Simulation summary

When SrLaRh5As2 in P4/mmm is calculated with DFT-r2SCAN, the mean Bader charge (Sr) is 1.43 e, the mean Bader charge (La) is 1.42 e, the mean Bader charge (Rh) is -0.49 e and the mean Bader charge (As) is -0.21 e.
We ran DFT-r2SCAN on Ni2S in Cmc2_1, orthorhombic and found that its mean Bader charge (Ni) is 0.35 e and its mean Bader charge (S) is -0.69 e.
We ran r2SCAN+rVV10 on Cs4NpS4 in I-42m, tetragonal and found that its mean Bader charge (Cs) is 0.79 e, its mean Bader charge (Np) is 1.84 e and its mean Bader charge (S) is -1.25 e.
We ran DFT-r2SCAN on FeNiIrZn in I-4m2, tetragonal and found that its mean Bader charge (Fe) is 0.68 e, its mean Bader charge (Ni) is -0.03 e, its mean Bader charge (Ir) is -1.05 e and its mean Bader charge (Zn) is 0.41 e.
When MnNi6Zn3 in P21/m is calculated with DFT-r2SCAN, the mean Bader charge (Mn) is 0.65 e, the mean Bader charge (Ni) is -0.22 e and the mean Bader charge (Zn) is 0.23 e.
We ran DFT-r2SCAN on Fe4Ni7Rh in P-1, triclinic and found that its mean Bader charge (Fe) is 0.42 e, its mean Bader charge (Ni) is -0.16 e and its mean Bader charge (Rh) is -0.56 e.
We ran DFT-r2SCAN on Hf2CuAs3 in P-4m2, tetragonal and found that its mean Bader charge (Hf) is 1.74 e, its mean Bader charge (Cu) is -0.11 e and its mean Bader charge (As) is -1.12 e.
When Li3Ce2USe6 in C2/m, monoclinic is calculated with DFT-r2SCAN, the mean Bader charge (Li) is 0.91 e, the mean Bader charge (Ce) is 1.77 e, the mean Bader charge (U) is 1.85 e and the mean Bader charge (Se) is -1.36 e.
When Ti4Al2ON in P-3m1, trigonal is calculated with DFT-r2SCAN, the mean Bader charge (Ti) is 1.24 e, the mean Bader charge (Al) is -0.82 e, the mean Bader charge (O) is -1.47 e and the mean Bader charge (N) is -1.87 e.
We ran DFT-r2SCAN on LaPtCuAl5 in Imm2, orthorhombic and found that its mean Bader charge (La) is 1.48 e, its mean Bader charge (Pt) is -4.33 e, its mean Bader charge (Cu) is -2.68 e and its mean Bader charge (Al) is 1.11 e.
When Nb3MnRh4 in Pmma, orthorhombic is calculated with DFT-r2SCAN, the mean Bader charge (Nb) is 1.12 e, the mean Bader charge (Mn) is 0.62 e and the mean Bader charge (Rh) is -1.00 e.
When Sr2PtGe3 in Fmmm is calculated with DFT-r2SCAN, the mean Bader charge (Sr) is 1.42 e, the mean Bader charge (Pt) is -1.29 e and the mean Bader charge (Ge) is -0.52 e.